DFT results

| compound | space group | method | average electron effective mass [m_e] |
|---|---|---|---|
| NaAlS2 | P-4m2, no. 115 | LDA | 0.27 |
| Mg3CdZn2S6 | P3m1, no. 156 | LDA | 0.21 |
| Ba4MgTe5 | I4/mmm, no. 139 | r²SCAN | 0.42 |
| NaMg2AlS4 | I-42m, no. 121 | r²SCAN | 0.29 |